a freestanding Hf0.5Zr0.5O2 membrane with (100) faces and 6 cation layers, derived from the antipolar orthorhombic Pbca polymorph (Miller indices referred to a 10.0 × 5.2 × 5.1 Å cell, alternating Hf and Zr planes, 1 O each replaced by 2 F per surface per 27 Å² cell) was studied in HSE06 on r2SCAN+rVV10 geometries (remark: not checked against measurements; the bare film is only metastable), where its reaction energy relative to the bare film per O replaced by 2 F, consuming HF and releasing H2O (negative if favorable) equals -2.461 eV and its ionization energy shift with respect to the bare film (referenced to the bulk band edge, average of both faces) equals 1.27 eV.

Within HSE06 on r2SCAN+rVV10 geometries, an isolated slab with 2 metal-atom layers built from bulk P21/c ZrO2 in the (001) orientation (27 Å² surface cell, 2 H2O added to each of the top and bottom faces) (remark: the same calculation in r2SCAN+rVV10 missed its lab check; the bare film is only metastable) is found to have an integral adsorption energy per H2O, starting from the uncovered film (negative for exothermic uptake) of -1.402 eV.

a free-standing (101) film of 4 cation layers cut from polar orthorhombic (Pca21) HfO2 (polar axis c, with 1 × (F⁻ added on the positive face and O replaced by F on the negative face) per 36 Å² cell) was studied in HSE06 on r2SCAN+rVV10 geometries (remark: not checked against measurements; the bare film is only metastable), where its surface charge-pair formation energy E_f with respect to the clean film (per pair, HF in, H2O out, favorable if negative) equals -3.624 eV and its ionization energy shift with respect to the bare film (referenced to the bulk band edge, average of both faces) equals 1.19 eV.